| compound | case | method | remark | E(TS) − E(adsorbed reactants) [eV] | saddle-point energy relative to the reactant asymptote [eV] | overall energy barrier including desorption (largest rise from any state to a subsequent one) [eV] |
|---|---|---|---|---|---|---|
| α-cristobalite SiO2(101) surface with 4.9 single silanol groups/nm² | reaction O-SiH2(NHtBu)* + HCOOH → O-SiH2(O2CH)* + tBuNH2 (co-reactant's ligand exchange; following O-H* + SiH2(NHtBu)2 → O-SiH2(NHtBu)* + tBuNH2; the grafted Si is bonded to one O of the surface), computational cell spanning 1.63 nm^2 | RPBE//r2SCAN+rVV10 | r2SCAN+rVV10 missed its lab check on barriers; a barrierless path may exist; a higher saddle may lie on the way; a lower path may exist; the saddle covers only a later part of the step | 0.33 | 0.15 | 0.33 |